[DFT-r2SCAN] Au8Ag2Sc (C2/m): imaginary part of the dielectric constant due to interband transitions at 0.5 eV = 78, imaginary part of the dielectric constant due to interband transitions at 0.75 eV = 72, imaginary part of the dielectric constant due to interband transitions at 1 eV = 52, imaginary part of the dielectric constant due to interband transitions at 1.25 eV = 39, imaginary part of the dielectric constant due to interband transitions at 1.5 eV = 32, imaginary part of the dielectric constant due to interband transitions at 2 eV = 15